| Crystal | Symmetry | Functional | Volume [Å³ per atom] |
|---|---|---|---|
| CoRuCu4 | R-3m | PBEsol | 14.0 |
| Ga<sub>4</sub>Al<sub>3</sub>N<sub>7</sub> | R3m, #160 | PET-MAD-S 1.6 (machine-learned potential) | 11.0 |
| In<sub>3</sub>As<sub>2</sub>Sb | P3m1, #156 | PET-OMAD-S (machine-learned potential) | 30.3 |
| Ba<sub>2</sub>ZnGeO<sub>5</sub> | Pmm2, #25 | PBE | 16.0 |
| rhombohedral cesium germanium chloride | R3m, #160 | PET-MAD-S 1.6+D3(BJ) (machine-learned potential) | 31.3 |
| Nb2AsP | P-6m2 | MACE-MPA-0 (machine-learned potential) | 16.4 |
| CdHg<sub>5</sub>Se<sub>6</sub> | C2, #5 | PET-OMat-S (machine-learned potential) | 28.6 |
| GeSi<sub>3</sub>C<sub>4</sub> | Cm, #8 | GFN1-xTB (tight binding) | 11.5 |